{"compound": "Na3Tl3CoBr8", "space_group": "R-3m", "method": "r²SCAN+U+rVV10", "magnetic moment per atom [μB per atom]": 0.0}
{"compound": "Ni2FeTi3(PO4)6", "space_group": "R3", "method": "r²SCAN+U", "magnetic moment per atom [μB per atom]": 0.0}
{"compound": "cadmium iridium fluoride (CdIr2F12)", "space_group": "C2/c", "method": "r²SCAN", "magnetic moment per atom [μB per atom]": 0.0}